Computed values

bare monoclinic HfO2(001), ordered monolayer of the phosphonic acid C8H19O3P (R-PO(OH)2 → RPO3H* + H*, R = octyl, H* on a surface anion), 3.79 molecules per nm², 1 per cell by r2SCAN+rVV10 on rev-vdW-DF2 geometries (remark: this kind of calculation missed its lab check; such changes were mostly too negative) => vacuum level shift ΔE_vac on coating, excluding band bending -1.52 eV
clean W(110) single-crystal surface, ordered monolayer of the phosphonic acid C8H19O3P (R-PO(OH)2 → RPO3* + H2, R = octyl), 4.04 molecules per nm², 2 per cell by r2SCAN+rVV10 on rev-vdW-DF2 geometries (remark: this kind of calculation missed its lab check; such changes were mostly too negative) => work function shift relative to the uncoated surface -1.73 eV
bare Cu(100), ordered monolayer of the thiol C2H6S (R-SH → RS* + ½ H2, R = ethyl), 5.26 molecules per nm², 2 per cell by rev-vdW-DF2 (remark: this kind of calculation missed its lab check; without the metal adatoms that real thiolates bind; such changes were mostly too negative) => work function shift relative to the uncoated surface -1.95 eV
α-quartz SiO2(0001) with a surface concentration of geminal silanols of 9.7 × 10¹⁴ cm⁻², ordered monolayer of the aminosilane C14H16F17NSi (O-H* + R-SiMe2(NMe2) → O-SiMe2R* + HNMe2, R = 1H,1H,2H,2H-perfluorodecyl), 3.25 molecules per nm², 2 per cell by BEEF-vdW on rev-vdW-DF2 geometries (remark: this kind of calculation missed its lab check; such changes were mostly too negative) => vacuum level shift ΔE_vac on coating, excluding band bending 0.50 eV
bare rutile TiO2(110), ordered monolayer of the phosphonic acid C8H19O3P (R-PO(OH)2 → RPO3H* + H*, R = octyl, H* on a surface anion), 5.23 molecules per nm², 2 per cell by rev-vdW-DF2 (remark: this kind of calculation missed its lab check; sensitive to the slab's thickness; such changes were mostly too negative; not every molecule is bonded to the surface; protons moved, so the layer isn't quite the equation's product) => vacuum level shift ΔE_vac on coating, excluding band bending -1.15 eV
clean α-Al2O3(0001) surface, ordered monolayer of the thiol C12H23F3S (R-SH → RS* + H*, R = 12,12,12-trifluorododecyl, H* on a surface anion), 3.83 molecules per nm², 3 per cell by BEEF-vdW on rev-vdW-DF2 geometries (remark: this kind of calculation missed its lab check; such changes were mostly too negative; includes a rearrangement of the surface; a surface atom has sunk, which raises the work function, and another form may be as low) => vacuum level shift ΔE_vac on coating, excluding band bending 3.47 eV
bare m-ZrO2(-111) surface, ordered monolayer of the carboxylic acid C11H5F17O2 (R-COOH → RCOO* + H*, R = 1H,1H,2H,2H-perfluorodecyl, H* on a surface anion), 2.25 molecules per nm², 1 per cell by rev-vdW-DF2 (remark: this kind of calculation missed its lab check; such changes were mostly too negative) => vacuum level shift ΔE_vac on coating, excluding band bending 0.11 eV
clean (111) facet of Cu2O, ordered monolayer of the alcohol C18H38O (R-OH → RO* + H*, R = octadecyl, H* on a surface anion), 3.23 molecules per nm², 1 per cell by optB88-vdW on rev-vdW-DF2 geometries (remark: this kind of calculation missed its lab check; such changes were mostly too negative; a non-stoichiometric surface may be more stable; protons moved, so the layer isn't quite the equation's product; includes a rearrangement of the surface) => vacuum level shift ΔE_vac on coating, excluding band bending -1.92 eV
clean Ru(0001) single-crystal surface, ordered monolayer of the amine C12H27N (R-NH2 → RNH2*, R = dodecyl), 4.54 molecules per nm², 2 per cell by optB88-vdW on rev-vdW-DF2 geometries (remark: this kind of calculation missed its lab check; such changes were mostly too negative; noisy by about 0.05 eV) => work function shift relative to the uncoated surface -2.85 eV
clean Au(111) single-crystal surface, ordered monolayer of the phosphonic acid C12H27O3P (R-PO(OH)2 → RPO3* + H2, R = dodecyl), 4.58 molecules per nm², 1 per cell by r2SCAN+rVV10 on rev-vdW-DF2 geometries (remark: this kind of calculation missed its lab check; such changes were mostly too negative; without the herringbone reconstruction) => work function shift relative to the uncoated surface 0.29 eV
bare m-WO3(001) surface, ordered monolayer of the alcohol C8H18O (R-OH → RO* + H*, R = octyl, H* on a surface anion), 3.69 molecules per nm², 2 per cell by optB88-vdW on rev-vdW-DF2 geometries (remark: this kind of calculation missed its lab check; such changes were mostly too negative; protons moved, so the layer isn't quite the equation's product) => vacuum level shift ΔE_vac on coating, excluding band bending -1.83 eV
clean (100) facet of TiN, ordered monolayer of the amine C12H27N (R-NH2 → RNH2*, R = dodecyl), 4.48 molecules per nm², 2 per cell by rev-vdW-DF2 (remark: this kind of calculation missed its lab check; such changes were mostly too negative) => work function shift relative to the uncoated surface -1.63 eV
clean Ni(111) single-crystal surface, ordered monolayer of the thiol C4H10S (R-SH → RS* + ½ H2, R = butyl), 4.81 molecules per nm², 1 per cell by r2SCAN+rVV10 on rev-vdW-DF2 geometries (remark: this kind of calculation missed its lab check; such changes were mostly too negative) => work function shift relative to the uncoated surface -1.52 eV
bare Mo(110), ordered monolayer of the phosphonic acid C10H6F17O3P (R-PO(OH)2 → RPO3H* + ½ H2, R = 1H,1H,2H,2H-perfluorodecyl), 2.38 molecules per nm², 1 per cell by rev-vdW-DF2 (remark: this kind of calculation missed its lab check; such changes were mostly too negative) => work function shift relative to the uncoated surface -0.78 eV
clean Co(0001) single-crystal surface, ordered monolayer of the thiol C8H18S (R-SH → RS* + ½ H2, R = octyl), 5.44 molecules per nm², 2 per cell by r2SCAN+rVV10 on rev-vdW-DF2 geometries (remark: this kind of calculation missed its lab check; such changes were mostly too negative) => work function shift relative to the uncoated surface -1.75 eV
Si(111) with every atop Si site capped by one H atom, ordered monolayer of the alkyne C8H6 (Si-H* + R-C≡CH → Si-CH=CHR*, R = phenyl), 3.13 molecules per nm², 2 per cell by rev-vdW-DF2 (remark: this kind of calculation missed its lab check; such changes were mostly too negative) => vacuum level shift ΔE_vac on coating, excluding band bending -0.81 eV